Calculated properties

Task: estimate the DFT-r2SCAN result for tetragonal intermetallic K$_2$Ag in I4/mcm, tetragonal.
Answer: formation energy 0.1 eV/atom

Task: estimate the r2SCAN+rVV10 result for orthorhombic gold niobium telluride Au$_3$NbTe$_4$ in Fmm2, orthorhombic.
Answer: formation energy -0.2 eV/atom

Task: estimate the DFT-r2SCAN result for orthorhombic Cl$_4$Cu$_2$In$_5$O$_4$ in Pmmn, orthorhombic.
Answer: formation energy -1.3 eV/atom

Q: What does DFT-r2SCAN give for triclinic gallium titanium vanadium oxide Ga$_{11}$Ti$_2$V$_{11}$O$_{48}$ in P1, triclinic?
A: The formation energy is -2.4 eV/atom.

Q: What does DFT-r2SCAN give for bismuth ruthenate pyrochlore?
A: The formation energy is -1.2 eV/atom.

Q: What does r2SCAN+rVV10 give for tetragonal rubidium lanthanum indium iodide RbLaIn$_4$I$_8$ in I-4, tetragonal?
A: The formation energy is -1.0 eV/atom.

Q: What does DFT-r2SCAN give for BaBi2O6 in P-31m?
A: The formation energy is -1.5 eV/atom.

Task: estimate the DFT-HSE06 result for ullmannite-type IrSSb.
Answer: formation energy -0.7 eV/atom

Task: estimate the DFT-PBEsol result for orthorhombic titanium cobalt boride TiCoB in Cmcm, orthorhombic.
Answer: formation energy -0.6 eV/atom

Task: estimate the r2SCANh result for tetragonal calcium mercury titanium oxide Ca$_3$HgTi$_4$O$_{12}$ in P4$_2$2$_1$2, tetragonal.
Answer: formation energy -3.1 eV/atom

Task: estimate the DFT-r2SCAN result for orthorhombic calcium orthostannate in Pmc2$_1$, orthorhombic.
Answer: formation energy -2.7 eV/atom

Task: estimate the r2SCAN+rVV10 result for cubic intermetallic Ru$_3$PdIn$_4$ in Im-3m, cubic.
Answer: formation energy -0.2 eV/atom